Formula, Space group, Theory, Effective valence band density of states (300 K) [per cm³], Splitting between the top valence band and the next same-spin band [eV], Energy separation between the spin-up and spin-down valence-band maxima [eV]
Na6NiF8, Fm-3m, r²SCAN+U, 4.7e+21, 0.00, 0.01